Calculated properties

Calculations on orthorhombic Al$_6$Mn (-2.4% strain applied along the [010] axis) with PBEsol+DMFT yield a maximum PM-phase persistent d-shell moment of 0.241 μB, a maximum instantaneous local moment of a d shell of 1.879 μB and a mass enhancement factor of 1.195.